tetragonal La$_4$Pd$_3$Sb$_8$ in P$\bar{4}$2m
functional: GGA-PBE
net spin moment: 0.00 μB per atom

cubic FeF$_3$ (iron trifluoride) in Im$\bar{3}$
functional: r2SCAN+U
density ρ: 3.50 g/cm³
energy relative to competing phases: -271 meV per atom
measured: FeF3 (D0_12, R-3c): density 3.52 g/cm³

orthorhombic InOF (indium oxyfluoride) in Fddd
functional: r²SCAN
density ρ: 6.27 g/cm³
energy relative to competing phases: 68 meV per atom
cohesive energy (E$_{coh}$): 4.28 eV/atom
measured: density 6.6 g/cm³

monoclinic MoSiI$_2$Br$_5$ in P2$_1$
functional: r2SCAN+U+rVV10
volume: 34.5 Å^3/atom

triclinic Rb$_2$Li$_8$Be$_2$O$_7$ in P$\bar{1}$
functional: a learned potential, on a structure that the potential relaxed and DFT didn't
volume of the MLFF-optimized structure without DFT optimization: 10.72 Å^3/atom
formation energy from a machine-learning potential on its own relaxed structure without DFT relaxation: -2.131 eV/atom
energy relative to competing phases from a machine-learning potential, on a geometry optimized with the potential but not with DFT: 69 meV per atom

rhombohedral RbPS$_3$ in R3m
functional: r²SCAN
E$_f$: -0.76 eV/atom

orthorhombic Na$_3$NbO$_4$ (sodium orthoniobate) in Fmm2
functional: r²SCAN
E$_f$: -2.35 eV/atom

orthorhombic LaCrSe$_3$ in Pnma
functional: r²SCAN
maximum local magnetic moment: 2.93 μ_B
volume magnetization μ$_{0M}$: 0.30 T
E(lowest non-FM order) − E(FM): 8 meV per magnetic atom

cubic TlCl (thallous chloride) in Fm$\bar{3}$m
functional: GGA-PBE
density ρ: 5.72 g/cm³
cohesive energy (E$_{coh}$): 2.77 eV/atom
measured: density 6.37 g/cm³ (NaCl structure); TlCl (Pm-3m): cohesive energy 121.7 kcal/mol, or 2.639 eV per atom

hexagonal SmNiAs in P6$_3$/mmc
functional: GGA-PBE
density ρ: 8.17 g/cm³
energy relative to competing phases: -20 meV per atom
density of states at the Fermi energy: 0.46 per eV per atom

GaAlTe5 in I-4
functional: r2SCAN+rVV10
net spin moment: 0.00 μB per atom

rhombohedral Na$_2$BeF$_4$ (sodium fluoroberyllate) in R3
functional: r2SCAN+rVV10
E$_f$: -3.15 eV/atom

CoSeS in P213, transition: Curie
functional: PBE linear response, Monte Carlo
Curie point from linear-response theory: 333 K

tetragonal CaNi$_2$P$_2$ in I4/mmm
functional: GGA-PBE
density ρ: 5.06 g/cm³
energy relative to competing phases: -65 meV per atom
cohesive energy (E$_{coh}$): 4.55 eV/atom
density of states at the Fermi energy: 0.43 per eV per atom

rhombohedral KScO$_2$ in R$\bar{3}$m
functional: r²SCAN
volume: 13.7 Å^3/atom

AuInO2 in R-3m
functional: r2SCAN+rVV10
net spin moment: 0.00 μB per atom